Q: What does harmonic transition-state theory on RPBE//rev-vdW-DF2 give for the reaction CHCHCC* → CCHCC* + H* on Si-terminated PtSi(011) (axes b < a < c)?
A: The 200 °C forward rate constant, log10(k/s⁻¹) is -7.9, the 300 °C forward rate constant, log10(k/s⁻¹) is -4.3, the 400 °C forward rate constant, log10(k/s⁻¹) is -1.7 and the log₁₀(k_−1/s⁻¹), reverse step, per site with θ = 1 for each reacting adsorbate, T = 300 °C is 3.9.

Task: estimate the ωB97M-V//ωB97X-D3(BJ) result for gaseous Ga(vinyl)2 (name: divinylgallium) (remark: not checked against measurements).
Answer: first vertical ionization energy 7.15 eV, adiabatic ionization energy 5.99 eV, EA_vert 0.75 eV, EA_adiab 1.32 eV and vertical electron detachment energy of the anion 1.70 eV

Q: What does a collision-limit estimate on r2SCAN-D4//PBE0-D3(BJ) with Lindemann falloff give for the gas-phase reaction CH3CH(CH3)NCH2 → CH3CHNCH2 + CH3 (remark: not checked against measurements)?
A: The lg(k_upper / s⁻¹) at 300 °C, 100 Pa of N₂ is -5.2.

Task: estimate the ωB97M-V//ωB97X-D3(BJ) result for the dissociation of gaseous HfCl₃(NSi₂H₆)⁻ into HfCl₃⁻ and NSi₂H₆ (remark: not checked against measurements).
Answer: E_diss at 0 K 4.68 eV

Q: What does r2SCAN+rVV10 give for the reaction Si-H* + Hf(NEt2)4 → Si-Hf(NEt2)3* + HNEt2 (ligand exchange on a hydrogen-ended surface) on Si(100)-(2×1), with one H on each dimer atom (1.18 nm² cell)?
A: The ΔE_ZPE of adsorption, prior to reaction is 0.00 eV and the ZPE contribution to the overall reaction energy, with reactants and products both at infinite separation is 0.12 eV.

Q: What does DFT-r2SCAN give for a Zn atom (bonded to 4 O; 3.98 Å from the defect) at an O vacancy holding one H (charge -1; as H on metal; the missing O was bonded to 1 In, 1 Ga and 1 Zn; nearest metals Zn at 1.5 Å, Ga at 1.6 Å, In at 2.4 Å, Ga at 3.1 Å and Zn at 3.3 Å) in a-In–Ga–Zn–O with cation ratio In:Ga:Zn = 1:3:2 (remark: not checked against measurements; a learned potential made the glass; the structure isn't a minimum in HSE06; metals trap two of the electrons, and in HSE06 such forms are almost never as stable as charge +1; without the cell's charged background, about 0.2 eV higher per unit of positive charge; with the core hole its sign may differ)?
A: The initial-state ΔBE(Zn 1s) vs. the Zn mean in the defect-free film is -0.15 eV and the change in the atom's initial-state Zn 1s binding energy on introducing the defect is 0.14 eV.

Task: estimate the HSE06 (partly with r2SCAN force constants) + T-matrix and Boltzmann transport result for the Hf_Si defect in 3C-SiC (neutral) (remark: the same calculation in r2SCAN missed its lab check; rough, as it's largely extrapolated to long waves; from a small supercell, whose images affect the defect strongly).
Answer: 300 K lattice thermal conductivity at a defect density of 1E21 cm-3 47.8 W/m-K

Q: What does PBEsol + Landauer transport give for the Σ25 (710)[001] symmetric tilt grain boundary in bcc Ta (remark: the same calculation in r2SCAN missed its lab check)?
A: The ASR (area-specific resistance) is 0.429 fΩ m², the mean electron reflectivity is 43.8 % and the Landauer conductance divided by cross-sectional area is 1.021 ×10¹⁵ S/m².

Task: estimate the PBE0-D3(BJ)//ωB97X-D3(BJ) result for the dissociative (e,2e) reaction of gas-phase TaF₃ leading to neutral TaF₂ and the F⁺ ion (remark: not checked against measurements; a ground state's spin is unsure).
Answer: 0 K thermochemical limit for the reaction 23.75 eV

Q: What does DFT-HSE06 give for Cr on Zr's site in ZrO2 (space group Pca21) (remark: less sure for a partly filled d or f shell; the host's gap may be too narrow; this method missed its lab check)?
A: The transition level ε(2+/+) measured from the VBM is 0.43 eV, the transition level ε(2+/+) measured down from the CBM is 5.10 eV, the transition level ε(+/0) measured from the VBM is 1.14 eV, the transition level ε(+/0) measured down from the CBM is 4.38 eV, the transition level ε(0/-) measured from the VBM is 1.67 eV and the transition level ε(0/-) measured down from the CBM is 3.85 eV.

Q: What does optB88-vdW//r2SCAN+rVV10 give for MoOF4 adsorbed on bare (001) face of TiSi₂ in the C54 structure (Strukturbericht notation) (1.57 nm² cell) (remark: not checked against measurements; a lower, reacted state exists; the slab has a lower form)?
A: The ΔE_ads for the molecularly adsorbed state (negative = stable) is -2.67 eV.

Task: estimate the PBE0-D3(BJ) result for gaseous TaMe5.
Answer: magnitude of the dipole moment 1.35 D, HOMO level -7.15 eV, calculated E_gap (HOMO-LUMO) 5.72 eV, zero-point correction 458.5 kJ mol⁻¹, standard molar entropy at 298 K 448 J/(mol K) and wavenumber of the strongest IR-active mode in the harmonic approximation 1196 cm⁻¹

Q: What does PBE0-D3(BJ) give for gaseous Cu(OtBu)?
A: The magnitude of the dipole moment is 3.19 D, the HOMO level is -6.35 eV, the calculated E_gap (HOMO-LUMO) is 3.82 eV, the zero-point correction is 327.0 kJ mol⁻¹, the standard molar entropy at 298 K is 364 J/(mol K) and the wavenumber of the strongest IR-active mode in the harmonic approximation is 1220 cm⁻¹.

Q: What does scalar-relativistic r2SCAN give for the lithium–nitrogen neutral-atom pair in isolation (lowest electronic state found, classical scattering by the repulsive part of the potential, Li striking N at rest, by laboratory energy) (remark: not checked against measurements)?
A: The nuclear stopping cross section at 150 eV is 49.3 eV Å², the nuclear stopping cross section at 449 eV is 66.0 eV Å², the nuclear stopping cross section at 1495 eV is 74.2 eV Å² and the nuclear stopping cross section at 4486 eV is 60.9 eV Å².

Task: estimate the r2SCAN+rVV10 with PBEsol's Born charges and ε∞ result for rutile TiO₂–GeO₂ with (001) superlattice ordering (1 and 3 cation planes in turn, stress-free, space group Cmmm, the ideal rutile cell's axes a ≤ b, single domain at 0 K and fixed strain) (remark: this method missed its lab check; undoped rutile TiO2 comes out much too soft).
Answer: min. principal dielectric constant (static) 18.1, second-largest principal static dielectric constant 22.4 and highest principal value of the static permittivity tensor 26.0

Q: What does DFT-r2SCAN give for Ru₂Al₃ (space group I4/mmm, tetragonal) (Os2Al3-type structure, in tension along [001], other stresses relaxed)?
A: The stiffness of the softest long-wavelength acoustic mode at a tensile strain of 15% is 23.6 GPa.

Task: estimate the scalar-relativistic r2SCAN result for the beryllium–aluminum neutral-atom pair in isolation (lowest electronic state found).
Answer: E_HOMO at R = 1.2 Å -5.08 eV, E_HOMO at R = 1.3 Å -5.16 eV, E_HOMO at R = 1.4 Å -5.27 eV, E_HOMO at R = 1.5 Å -5.19 eV, E_HOMO at R = 1.6 Å -4.95 eV and E_HOMO at R = 1.8 Å -4.62 eV

Task: estimate the DFT-r2SCAN result for a Zn atom (bonded to 4 O; 3.03 Å from the defect) at an O vacancy holding one H (charge -1; as H on metal; the missing O was bonded to 1 In, 2 Ga and 1 Zn; nearest metals Ga at 1.8 Å, In at 2.5 Å, Ga at 2.5 Å, Zn at 2.7 Å and Zn at 2.9 Å) in a-InGaZnO₄ (low density, 5.53 g/cc) (remark: such values missed their lab check; a learned potential made the glass; it may ionize in a larger cell; metals trap two of the electrons, and in HSE06 such forms are almost never as stable as charge +1; includes a lasting rearrangement of the glass).
Answer: zinc-67 quadrupolar coupling C_Q -22.2 MHz and ηQ 0.64

Q: What does DFT-PBEsol give for lanthanum and titanium co-doped monoclinic Hf₀.₅Zr₀.₅O₂ (P21/c) on 12.5% and 6.25% of cation sites respectively, with 3.12% of O sites vacant for charge compensation (stress-free, one quasi-random Hf13Zr13La4Ti2O62 cell) (remark: not checked against measurements)?
A: The minimum pseudocubic lattice parameter is 5.162 Å, the intermediate-length cell edge in the pseudocubic setting is 5.207 Å and the max(apc, bpc, cpc) is 5.334 Å.

Q: What does r2SCAN with a full core hole give for an O atom (neighbours Zn at 2.04 Å (which has 4 O), In at 2.18 Å (5 O), In at 2.20 Å (5 O), In at 2.25 Å (6 O)) in amorphous In-Ga-Zn oxide (In:Ga:Zn = 2:1:1) (defect-free, quenched sample 3, 1 eV broadening, energy scale calibrated to ZnO's measured peak) (remark: not checked against measurements; a learned potential made the glass)?
A: The peak absorption cross section at the oxygen K edge (1st peak out of 2) is 1.14 Mb and the O K-edge absorption cross section at the 2nd of 2 peaks is 0.69 Mb.

Q: What does rev-vdW-DF2 give for the decomposition of adsorbed MoO(N(CH₃)₂) to adsorbed Mo(N(CH₃)₂) and adsorbed O on Mo(110) (remark: this method puts whole depositions too far uphill)?
A: The reaction energy at infinite separation of the adsorbed species is 0.05 eV.

Task: estimate the PBE0-D3(BJ) on r2SCAN+rVV10 geometries result for the reaction Si-H + HBr → Si-Br + H2 of one molecule with one Si-H bond in hydrogenated amorphous silicon carbonitride (a-SiCN:H, 39 at.% H, Si₃₆N₂₂C₂₈H₅₄ cell) (at one 1.49 Å bond picked for a low product, with the attacked Si bonded to 1 H and 3 N, and the leaving H to 1 Si) (remark: the glass is a bond-switching model).
Answer: calculated Γ-point band gap of the cell before the molecule is introduced 5.67 eV, calculated Eg(Γ) of the cell in the reactant complex 5.72 eV, calculated zone-centre energy gap of the cell at the reaction's saddle point 4.45 eV and calculated zone-center band gap of the reacted supercell 5.70 eV

Q: What does r2SCAN+rVV10 give for SiMe3(NEt2) adsorbed on α-cristobalite SiO2(101) with 4.9 single silanols per nm² (coverage 0.61 per nm², intact)?
A: The shortest H-bond distance r(H···N), surface O-H donor is 1.61 Å, the largest Si-N bond length change upon adsorption is 0.051 Å, the largest C-N bond length change upon adsorption is 0.023 Å and the largest Si-C bond length change upon adsorption is -0.010 Å.

Task: estimate the optB88-vdW//r2SCAN+rVV10 result for the reaction Hf(NMe2)4 → HfC8H24N4(H)* (in which the surface's O-H bond parts, with what it took from the surface in brackets; Hf(NMe2)4 = tetrakis(dimethylamido)hafnium) at a full inhibitor layer of ethanol (bound by EtOH + OH* → C2H5O* + H2O; 5.9 per nm²), less one molecule per cell, on OH-terminated amorphous HfO₂ (6.7 OH nm⁻²) (1.19 nm² cell) (remark: not checked against measurements; one patch of a glass that a learned potential made).
Answer: TS energy relative to separated reactants -0.40 eV, ΔE‡ (from the adsorbed state) 0.70 eV and ΔETS = ETS(with inhibitor) − ETS(without inhibitor), best site on each surface 1.88 eV

Task: estimate the ωB97M-V/SMD//B3LYP-D4 result for the aqueous cleavage of the Si-O bond of SiF2-O in the ring SiF2O(SiH2O)4 (a cluster model of SiO2) by water (3 further explicit waters, in pure water, an alternative to the lowest path found, associative path) (remark: this method missed its lab check).
Answer: Δ‡G at 25 °C (greatest increase from the reactants or any preceding local minimum) 42.5 kJ mol⁻¹

Task: estimate the DFT-r2SCAN result for V_O–V_Si in zircon-type HfSiO₄ (in its lowest form at each charge) (remark: not checked against measurements).
Answer: defect relaxation volume in charge state -2 at EF = E_VBM 5.6 Å³, relaxation volume ΔV_rel of the -2 charge state, Fermi energy at the conduction band edge -2.4 Å³, gradient of formation energy against tensile biaxial strain, (001) plane, charge -2, p-type limit (EF at VBM) -91 meV/%, lowest slope of formation energy vs. tensile strain among defect orientations, uniaxial stress along [100], charge -2, Fermi level at the valence band maximum -82 meV/% and strain coefficient of the formation energy (tension positive) for uniaxial loading along [100] with free lateral relaxation, most positive over orientations, charge -2, Fermi level at EV -5 meV/%

Q: What does DFT-r2SCAN give for Pca2_1 ZrO₂:(La,Gd) with 6.25% La and 6.25% Gd on the cation sublattice and 3.12% charge-compensating V_O on the O sublattice (stress-free, one quasi-random Zr28La2Gd2O62 cell, single domain, axis 1 the long one and 3 along the polarization as counted from fluorite) (remark: not checked against measurements; the polar phase is strongly distorted; functionals disagree widely)?
A: The thin-film piezoelectric coefficient d33,f along c, substrate-clamped is 0.20 pm/V.

Q: What does CCSD(T)//ωB97X-D3(BJ) give for gaseous MoH2F (name: fluorodihydridomolybdenum) (remark: not checked against measurements)?
A: The first vertical ionization energy is 9.10 eV, the adiabatic ionisation potential (AIP) for forming the rearranged cation is 8.16 eV, the EA_vert is 0.73 eV, the EA_adiab is 1.51 eV and the vertical electron detachment energy of the anion is 2.15 eV.

Q: What does ωB97M-V/SMD//B3LYP-D4 give for the aqueous oxidation of the Si-Si bond of SiH3-SiH3 (a cluster model of silicon) by H2O2 with NH3 (3 further explicit waters, etchant at 1 mol/L, its parts already together, multistep oxidation) (remark: this method missed its lab check)?
A: The gas-phase electronic term ΔE‡_gas of the Gibbs energy of activation at 25 °C is 47.4 kJ mol⁻¹, the continuum solvation contribution to ΔG‡ at 25 °C is -14.5 kJ mol⁻¹, the vibrational zero-point term in the activation Gibbs energy at T = 25 °C is 5.1 kJ mol⁻¹, the ΔH_therm contribution to ΔG‡(25 °C) is 0.8 kJ mol⁻¹ and the contribution of the entropy of activation to ΔG‡ at 25 °C (−TΔS‡) is 47.4 kJ mol⁻¹.

Q: What does rev-vdW-DF2 give for the reaction BH2OC(CH3)(CHC(CH3)(O))* → BHOC(CH3)(CHC(CH3)(O))* + H* on Ru(10-11) (remark: not checked against measurements)?
A: The reaction energy at infinite separation of the adsorbed species is -0.38 eV.

Task: estimate the DFT (LDA) result for perovskite-type CaTiO₃ in which zirconium replaces 1 of the titanium atoms in 8 formula units (stress-free, space group P1, pseudocubic axes a ≤ b ≤ c) (remark: not checked against measurements).
Answer: unit cell parameter a 3.782 Å, b-axis lattice constant 3.797 Å, c lattice parameter 3.801 Å, Vf.u. 54.56 Å³, average bond angle at the anions bridging octahedra 151.6 degrees and maximum lattice angle deviation from 90° 1.4 degrees

Q: What does r2SCAN+rVV10 with HSE06 band edges give for the Sn_S defect in tungstenite (WS₂) (space group P6₃/mmc, hexagonal) (remark: such peaks were too low in GaN)?
A: The Eem (radiative e⁻ capture, initial charge 0) is 0.75 eV.